Calculated properties

* At1 F1 Sr1 [P4/nmm]: r2SCAN shifted to the HSE06 gap with spin–orbit coupling refractive index at long wavelengths 2.01, electronic permittivity 4.04, refractive index at 589 nm 2.09, birefringence at long wavelengths 0.088, birefringence at 589 nm 0.108, Abbe number 17
* lithium tetrahydroberyllate [I-42m]: r2SCAN shifted to the HSE06 gap refractive index at long wavelengths 1.65, electronic permittivity 2.72, refractive index at 589 nm 1.68, birefringence at long wavelengths 0.022, birefringence at 589 nm 0.025, Abbe number 31
* F6 Ir1 Ra1 [R-3m]: r2SCAN shifted to the HSE06 gap refractive index at long wavelengths 1.66, electronic permittivity 2.75, refractive index at 589 nm 1.75, birefringence at long wavelengths 0.057, birefringence at 589 nm 0.063, onset of direct absorption at 1 per μm 2.23 eV
* Hg1 P2 [P-3m1]: r2SCAN+rVV10 shifted to the HSE06 gap refractive index at long wavelengths 4.41, electronic permittivity 19.5, refractive index at 589 nm 3.41, birefringence at long wavelengths 0.949, birefringence at 589 nm 0.338, onset of direct absorption at 1 per μm 0.64 eV
* F6 Fe1 Mg2 [P4_2/mnm]: r2SCAN+U shifted to the HSE06 gap refractive index at long wavelengths 1.44, electronic permittivity 2.06, refractive index at 589 nm 1.44, birefringence at long wavelengths 0.014, birefringence at 589 nm 0.014, Abbe number 93
* Ba1 O8 V3 [P2_1/m]: r2SCAN+U shifted to the HSE06 gap refractive index at long wavelengths 2.14, electronic permittivity 4.58, refractive index at 589 nm 2.23, birefringence at long wavelengths 0.161, birefringence at 589 nm 0.139, Abbe number 14
* F4 Na1 Pd1 [P2_1/c]: r2SCAN shifted to the HSE06 gap refractive index at long wavelengths 1.79, electronic permittivity 3.21, refractive index at 589 nm 1.92, birefringence at long wavelengths 0.185, birefringence at 589 nm 0.331, onset of direct absorption at 1 per μm 2.74 eV
* InVF6 [P-31c]: r2SCAN+U shifted to the HSE06 gap refractive index at long wavelengths 1.52, electronic permittivity 2.30, refractive index at 589 nm 1.53, birefringence at long wavelengths 0.008, birefringence at 589 nm 0.008, Abbe number 65
* K1 Tl1 [Cmce]: r2SCAN shifted to the HSE06 gap with spin–orbit coupling refractive index at long wavelengths 4.63, electronic permittivity 21.4, refractive index at 589 nm 2.30, birefringence at long wavelengths 0.701, birefringence at 589 nm 0.538, onset of direct absorption at 1 per μm 0.46 eV
* Ba1 Ca2 Cl8 Pb1 [P2/m]: r2SCAN shifted to the HSE06 gap with spin–orbit coupling refractive index at long wavelengths 1.77, electronic permittivity 3.12, refractive index at 589 nm 1.81, birefringence at long wavelengths 0.033, birefringence at 589 nm 0.034, Abbe number 28
* Ag2 O6 Pd1 Tl2 [C2/m]: r2SCAN shifted to the HSE06 gap refractive index at long wavelengths 2.49, electronic permittivity 6.19, refractive index at 589 nm 2.76, birefringence at long wavelengths 0.222, birefringence at 589 nm 0.324, onset of direct absorption at 1 per μm 2.33 eV
* Cs2 Np1 O12 Ta3 [R-3m]: r2SCAN shifted to the HSE06 gap refractive index at long wavelengths 2.08, electronic permittivity 4.31, refractive index at 589 nm 2.16, birefringence at long wavelengths 0.006, birefringence at 589 nm 0.005, onset of direct absorption at 1 per μm 3.29 eV
* SrMg2(PO4)2 [P-3]: r2SCAN shifted to the HSE06 gap refractive index at long wavelengths 1.53, electronic permittivity 2.34, refractive index at 589 nm 1.54, birefringence at long wavelengths 0.004, birefringence at 589 nm 0.004, Abbe number 78
* C16H13ClN2S [P-1]: r2SCAN+rVV10 shifted to the HSE06 gap refractive index at long wavelengths 1.99, electronic permittivity 3.98, refractive index at 589 nm 2.30, birefringence at long wavelengths 0.729, birefringence at 589 nm 1.329, onset of direct absorption at 1 per μm 2.45 eV
* manganese disulfide [C2/m]: r2SCAN+rVV10 shifted to the HSE06 gap refractive index at long wavelengths 3.57, electronic permittivity 12.7, refractive index at 589 nm 3.85, birefringence at long wavelengths 0.923, birefringence at 589 nm 1.120, onset of direct absorption at 1 per μm 1.40 eV; vs experiment: MnS2 (Pa-3): refractive index 2.634 (at 852 nm); MnS2 (hauerite, pyrite type, Pa-3): electronic permittivity 6.139 (infrared spectrum)
* Al5 S12 Y3 [Ia-3d]: r2SCAN shifted to the HSE06 gap refractive index at long wavelengths 2.38, electronic permittivity 5.65, refractive index at 589 nm 2.48, Abbe number 18, onset of direct absorption at 1 per μm 3.50 eV, calculated onset above band gap 0.42 eV
* Ba3 Hf2 Se7 [I4/mmm]: r2SCAN+rVV10 shifted to the HSE06 gap refractive index at long wavelengths 2.79, electronic permittivity 7.78, refractive index at 589 nm 3.37, birefringence at long wavelengths 0.047, birefringence at 589 nm 0.072, onset of direct absorption at 1 per μm 1.39 eV
* LaBi3O4I4 [Amm2]: r2SCAN+rVV10 shifted to the HSE06 gap refractive index at long wavelengths 2.51, electronic permittivity 6.29, refractive index at 589 nm 2.68, birefringence at long wavelengths 0.194, birefringence at 589 nm 0.246, onset of direct absorption at 1 per μm 2.80 eV
* BiCu2O4 [I41/a]: r2SCAN shifted to the HSE06 gap refractive index at long wavelengths 3.13, electronic permittivity 9.77, refractive index at 589 nm 3.45, birefringence at long wavelengths 0.675, birefringence at 589 nm 0.731, onset of direct absorption at 1 per μm 1.53 eV
* Br3 K2 Rb1 [P-3m1]: r2SCAN+rVV10 shifted to the HSE06 gap refractive index at long wavelengths 1.61, electronic permittivity 2.59, refractive index at 589 nm 1.63, birefringence at long wavelengths 0.001, birefringence at 589 nm 0.001, Abbe number 39
* Ba1 Ga3 La1 O7 [Cmm2]: r2SCAN shifted to the HSE06 gap refractive index at long wavelengths 1.81, electronic permittivity 3.29, refractive index at 589 nm 1.84, birefringence at long wavelengths 0.032, birefringence at 589 nm 0.033, Abbe number 43
* Co2 F9 Rb3 [C2]: r2SCAN+U shifted to the HSE06 gap refractive index at long wavelengths 1.54, electronic permittivity 2.38, refractive index at 589 nm 1.57, birefringence at long wavelengths 0.010, birefringence at 589 nm 0.011, Abbe number 32
* Ba1 O6 Ti1 U1 [P2_1/c]: r2SCAN shifted to the HSE06 gap with spin–orbit coupling refractive index at long wavelengths 1.99, electronic permittivity 3.95, refractive index at 589 nm 2.04, birefringence at long wavelengths 0.104, birefringence at 589 nm 0.088, Abbe number 24
* Sc1 Se3 Y1 [Cmcm]: r2SCAN shifted to the HSE06 gap refractive index at long wavelengths 2.89, electronic permittivity 8.34, refractive index at 589 nm 3.35, birefringence at long wavelengths 0.094, birefringence at 589 nm 0.176, onset of direct absorption at 1 per μm 1.95 eV